Simulation summary

According to r2SCAN+U+rVV10, NaSrMnBr5 (C2/c) has a principal EFG component Vzz at the Na site of 0.85 ×10²¹ V/m², a (Vxx − Vyy)/Vzz at the Na site of 0.72, a magnitude of the Na quadrupole coupling constant of 2.13 MHz, a Na NQR frequency ν_NQR (highest line) of 1.15 MHz, a principal EFG component Vzz at the Sr site of 3.76 ×10²¹ V/m² and a (Vxx − Vyy)/Vzz at the Sr site of 0.93.

At the DFT-r2SCAN level, orthorhombic Sr3Al2Si2 (Immm, No. 71) shows a principal EFG component Vzz at the Al site of -1.15 ×10²¹ V/m², a (Vxx − Vyy)/Vzz at the Al site of 0.98, a magnitude of the Al quadrupole coupling constant of 4.08 MHz, an Al NQR frequency ν_NQR (highest line) of 1.08 MHz, a principal EFG component Vzz at the Si site of -0.35 ×10²¹ V/m² and a (Vxx − Vyy)/Vzz at the Si site of 0.38.